{"formula": "fluorinated wurtzite ZnO(0001), with 5.6 bridging F per nm²", "case": "etch step *ZnF2 + *O + HF(g) + H2O(g) → *ZnF2-F + *O-H + H2O(g), where F is shared with Zn and Zn (HF splitting its H-F bond over ZnF2 and O, with H2O as the proton's relay), lateral cell area of 1.08 nm²", "xc": "r²SCAN+rVV10", "remark": "the polar slab has an unscreened field", "Zn-F distance at the transition state (a bond that the reaction forms) [Å]": 2.11, "O-H distance at the transition state (a bond that the reaction forms, shorter of two) [Å]": 1.03, "O-H distance at the transition state (a bond that the reaction forms, longer of two) [Å]": 1.31, "F-H distance at the transition state (a bond that the reaction breaks) [Å]": 1.45, "O-H distance at the transition state (a bond that the reaction breaks) [Å]": 1.17, "lower bound on the transition state's imaginary frequency [cm-1]": 633}